{"formula": "MgAu2Al", "sg": "P4/mmm", "xc": "PET-OMAD-S (machine-learned potential)", "bulk modulus B0 [GPa]": 105}
{"formula": "SnTe", "sg": "P3m1", "xc": "r²SCAN+rVV10", "calculated density [g/cm^3]": 5.726, "mean NN distance [Å]": 2.952, "a [Å]": 4.190, "mean bond length between the Te site and its 3 nearest neighbours [Å]": 2.952, "observed": "SnTe (Fm-3m): density 6.15 g/cm³ (solid at the melting point)"}
{"formula": "KBaP", "sg": "F-43m", "xc": "SCAN", "remark": "doubtful", "harmonic average of the effective mass of holes over crystal directions [m_0]": 1.334}
{"formula": "CdSiN₂", "sg": "I4̄2d", "case": "under 15 GPa pressure", "xc": "HISS+SOC", "calculated bandgap energy [eV]": 4.23}
{"formula": "TlNO₃", "sg": "R3m", "xc": "DFT (r2SCAN)", "remark": "doubtful: it relaxed to a cell whose proportions differ from the given one's by over 8%", "harmonic average of the effective mass of holes over crystal directions [m_0]": 3.654}
{"formula": "Zr₃SSeTe₄", "sg": "P3m1", "case": "(0001) in-plane biaxial strain of +2%, no out-of-plane cell relaxation", "xc": "r²SCAN+rVV10", "lowest optical phonon frequency at Γ (imaginary shown as negative) [cm-1]": 17.31}
{"formula": "ZrTaGa₄Al₆", "sg": "I4̄2m", "xc": "DFT (PBEsol)", "density of states N(E) averaged over approximately EF ± 0.4 eV [states/eV per atom]": 0.395, "highest phonon frequency at q = 0 for the cell used in the calculation [cm-1]": 361.2}
{"formula": "LaY4", "sg": "I4/m", "xc": "DFT (r2SCAN)", "remark": "doubtful", "bulk resistivity at room temperature [micro-ohm cm]": 196.4}
{"formula": "BaCuGe₂", "sg": "R3̄m", "xc": "MS2", "avg. Fermi velocity vF [10⁵ m/s]": 6.365}
{"formula": "BeZnPb₂SbPAs₂", "sg": "P1", "xc": "DFT (LDA)", "remark": "doubtful: it includes the strain energy of another functional's geometry", "energy of mixing ΔE_mix (reference states: BeZnPb₂P₂As₂ and BeZnPb₂Sb₂As₂, both in space group P1) [meV/atom]": 10.82}
{"formula": "ZrNb₅C₆", "sg": "P4/mmm", "xc": "DFT (LDA)", "remark": "doubtful: it includes the strain energy of another functional's geometry", "ΔEf [eV per atom]": -0.67}
{"formula": "Ba₆SnS₈", "sg": "Fm3̄m", "xc": "PET-MAD-S 1.6 (machine-learned potential)", "longitudinal sound velocity vl (polycrystalline) [km/s]": 4.326, "vt (polycrystal) [km/s]": 2.459, "Debye temperature from elastic constants [K]": 252.4}